P-3m1 Ge2Sb2Te5(0001) on Pmn21 Ag3PS4(010) / r²SCAN+rVV10 / work of separation: 0.295 J/m² / shortest distance across: 2.95 Å / interface dipole: -0.414 eV